Calculated properties

Within HSE, an N vacancy near the interface of SiO2 on Si3N4 (5.0 Å into the amorphous Si3N4 from interface 2, at a site bonded to 3 Si) (remark: one site in one model; one charge is only metastable; the glass itself may hold the carrier; not converged with the cell's size; this method missed its lab check) is found to have a transition level above valence band of amorphous Si3N4 (-2/-3) of 4.64 eV, a transition level below conduction band of amorphous Si3N4 (-2/-3) of -0.20 eV, a transition level above valence band of amorphous SiO2 (-2/-3) of 6.98 eV and a transition level below conduction band of amorphous SiO2 (-2/-3) of 0.49 eV.